Compound  System  Functional  Result
alpha-Zn3V2O8  Re on the vanadium site, on 1 of 4 sublattice sites  DFT-PBEsol  M_tot per cell 2 μ_B; maximum atom-resolved spin moment 0.764 μ_B
trigonal BiF3  (0001) surface plane, 10.7 Å thick film  DFT-HSE06  E_vac − E_CBM 3.0 eV